Computed values

With r2SCAN+rVV10 shifted to the HSE06 gap, we obtain for CaGe3Br8 (#166) a refractive index at 589 nm (across c) of 2.41 and a refractive index at 589 nm (along c) of 2.31.
Calculations on olivine LiMnAsO4 with r2SCAN+U shifted to the HSE06 gap yield a refractive index at 589 nm (along a) of 1.79, a refractive index at 589 nm (along b) of 1.77 and a refractive index at 589 nm (along c) of 1.82.